Calculated properties

Br2 Cl6 I3 Sb1 (space group #2) by HSE06 -> computed E_g 2.10 eV
SrPt2O4 (space group I41/a) by r2SCAN -> computed E_g 0.00 eV
As2 C4 F16 N2 S6 (space group #2) by HSE06 -> computed E_g 1.23 eV
Ca5 Sr3 Te8 (space group #166) by HSE06 -> computed E_g 2.32 eV